Simulation summary

When InAuI2 [C2/m] (+1% uniaxial strain along [100]) is calculated with MACE-MPA-0 (machine-learned potential), the strain energy is 0.043 meV/atom and the stress along the uniaxial loading direction (positive for tension) is 0.033 GPa.
When GaInSTe₂ [Cc] (-1.5% biaxial strain parallel to (001)) is calculated with r²SCAN, the strain energy is 2.570 meV/atom and the direction-averaged in-plane stress σ_ip (positive for tension) is -0.908 GPa.